Computed values

Task: estimate the isotropic Eliashberg theory in r²SCAN result for Al2Ti5N8H2 [P-3m1] (spin-orbit: if heavy).
Answer: superconducting temperature by isotropic Eliashberg theory 16.9 K